Task: estimate the DFT-r2SCAN result for Ir2Ru (No. 164).
Answer: states at the Fermi level per eV per atom of its element (Ru 4d) 1.02 and states at the Fermi level per eV per atom of its element (Ir 5d) 0.76

Q: What does DFT-r2SCAN give for AgBaSrZn (No. 38)?
A: The mean Bader basin volume (Ba) is 34.3 Å³, the mean Bader basin volume (Sr) is 25.8 Å³, the mean Bader basin volume (Ag) is 40.9 Å³ and the mean Bader basin volume (Zn) is 35.4 Å³.

Task: estimate the DFT-r2SCAN result for NbSnTi (No. 63).
Answer: quadrupole coupling size (Nb) 46.4 MHz, highest NQR line (Nb) 7.74 MHz, field gradient Vzz (Sn) 5.16 ×10²¹ V/m² and field gradient's asymmetry (Sn) 0.70

Q: What does r2SCAN+SOC give for BiCl6Cs2Li (No. 225)?
A: The r2SCAN gap with the coupling is 2.90 eV.